Relaxed structures from a DFT study of interstitial Fe in Zn4SeS3 (P-43m)

They can include metastable forms and reference structures, such as a clean host or a free molecule. Learned potentials proposed many of the starting structures, and made any amorphous part.

A periodic cell (FeS18Se6Zn24, charge +2, net moment 4 μB), relaxed in DD-RSH-CAM with forces of up to 0.10 eV/Å left:
49
Lattice="-5.4591 -5.4591 5.4591 -5.4591 5.4591 5.4591 -5.4591 0 -10.9182" pbc="T T T"
S -8.158 0.017 -8.179
Zn -6.87 1.418 -6.85
Se -5.402 0.071 -5.476
S -8.166 -2.69 -5.418
Se -10.885 -0.007 -5.417
S -8.189 2.734 -5.449
Zn -9.514 1.419 -4.058
Zn -9.701 -4.032 -4.046
Zn -6.832 -1.162 -4.04
S -10.941 -2.676 -2.687
S -5.452 -2.688 -2.706
S -13.649 0.005 -2.724
S -2.697 0.007 -2.729
S -8.188 0.068 -2.676
S -10.89 2.77 -2.735
Zn -9.42 -1.459 -1.461
Zn -12.301 1.413 -1.525
Zn -14.964 -1.39 -1.396
Zn -6.806 1.415 -1.35
Zn -3.936 -1.312 -1.296
Zn -9.555 3.99 -1.305
Zn -6.831 -4.036 -1.182
Se -10.865 -0.006 0
Se -5.446 -0.005 0.021
S -8.128 2.762 0.026
S -8.187 -2.674 0.057
Zn -9.479 -4.044 1.449
Zn -12.286 -1.549 1.42
Zn -1.403 -1.379 1.399
Fe -12.288 1.397 1.414
Zn -9.341 1.412 1.435
Zn -4.04 1.411 1.403
Zn -6.796 4.075 1.449
Zn -6.814 -1.376 1.45
S -5.418 2.726 2.749
S -10.877 -2.738 2.772
S -5.439 -2.736 2.751
S -13.639 0.02 2.757
S -8.137 0.011 2.78
Zn -4.116 -1.308 3.986
Zn -6.86 -4.037 4.071
Zn -9.475 -1.392 4.079
Zn -6.794 1.41 4.095
Se -5.468 5.451 5.444
S -8.176 -2.724 5.472
Se -10.855 -0.014 5.492
S -8.148 2.711 5.474
Zn -6.873 -1.38 6.849
Zn -9.498 1.425 6.874
